{"compound": "ScHf₄N₄", "space_group": "I4/m", "method": "GGA-PBEsol", "density of states within about 0.4 eV of the Fermi level [states/eV per atom]": 0.337}
{"compound": "CuZn₁₅", "space_group": "P6̄m2", "system": "neutral zinc vacancy (VZn) (site 3 of 5), 48-atom supercell", "method": "r2SCAN meta-GGA", "density of states within about 0.4 eV of the Fermi level [states/eV per atom]": 0.179}